DFT results

## ScFeRuSi2 in I-4m2
r2SCAN meta-GGA results
states at the Fermi level: 0.53 per eV per atom

## double perovskite Y₂CoRuO₆
r2SCAN+U results
mean Bader basin volume (Y): 11.9 Å³
mean Bader basin volume (Co): 8.6 Å³
mean Bader basin volume (Ru): 10.5 Å³
mean Bader basin volume (O): 11.9 Å³

## NaPbCuS₂ in P2/c
r2SCAN meta-GGA results
nearest neighbours (Cu–S): 2.12 Å
nearest neighbours (Pb–S): 2.80 Å
nearest neighbours (Na–S): 2.84 Å

## LaPd₂SnBi in P4/nmm
r2SCAN meta-GGA results
volume: 24 Å³ per atom

## (H₃O)UO₂(HSeO₃)(SeO₄) in P2₁/c
r2SCAN+rVV10 shifted to the HSE06 gap results
refractive index at 589 nm (at 48° from c): 1.73
refractive index at 589 nm (at 17° from a): 1.80
refractive index at 589 nm (along b): 1.81

## ScFe6Al6 in Immm
r2SCAN meta-GGA results
shear modulus: 89.0 GPa
Young's modulus: 217 GPa
Poisson ratio: 0.22
density: 5.04 g/cm³
hydrostatic bulk modulus: 128 GPa
universal anisotropy index: 0.88

## Tl₃AcSc₂Se₆ in C2/m
r2SCAN+rVV10 results
field gradient Vzz (Sc): 0.41 ×10²¹ V/m²
field gradient's asymmetry (Sc): 0.08
quadrupole coupling size (Sc): 2.21 MHz
highest NQR line (Sc): 0.472 MHz
field gradient Vzz (Ac): 14.9 ×10²¹ V/m²
field gradient's asymmetry (Ac): 0.40

## Ti₃CoPt₂ in P4/mmm
r2SCAN meta-GGA results
sizes of spin moments (with spin-orbit coupling, Co): 1.45 μB
net spin moment (with spin-orbit coupling): 1.88 μB per formula unit

## RaSr₅Te₆ in C2/m
r2SCAN+rVV10 results
volume: 39 Å³ per atom

## ErAlTeO₆ in P-31c
HSE06 hybrid DFT results
remark: 4f levels left out
theoretical least direct gap: 5.68 eV
theoretical band gap with spin-orbit coupling: 5.57 eV
theoretical least direct gap with spin-orbit coupling: 5.68 eV

## CsKPdS₂ in Imm2
r2SCAN+rVV10 shifted to the HSE06 gap results
refractive index at long wavelengths: 2.29
electronic permittivity: 5.25
refractive index at 589 nm: 2.47
birefringence at long wavelengths: 0.585
birefringence at 589 nm: 0.804
onset of direct absorption at 1 per μm: 2.88 eV

## CsBiCr2O8 in C2/m
r2SCAN meta-GGA results
electron density of states mass: 2.5 m_e
effective density of conduction states at 300 K: 9.7e+19 per cm³
distance to the next conduction band: 0.35 eV
hole mass: 4.0 m_e
hole density of states mass: 5.5 m_e
effective density of valence states at 300 K: 3.2e+20 per cm³